DFT results

compound, system, theory, remark, effective vibrational energy ħΩ of the charge +1 state along the +1/0 configuration coordinate [meV], "E_rel (q = 0, from the q = +1 geometry) [eV]", "S (q = 0, from the q = +1 geometry)", effective vibrational energy ħΩ of the charge 0 state along the +1/0 configuration coordinate [meV], "spectral width of the emission at T = 0 K (e⁻ capture, initial q = +1) [eV]"
monoclinic hafnium(IV) oxide, "Lu substitutional on Hf (LuHf), total magnetic moment 2 μB for q = +1 and 1 μB for q = 0", HISS, the same atoms are lower as another defect; such values missed their lab check, 27, 1.30, 38, 29, 0.51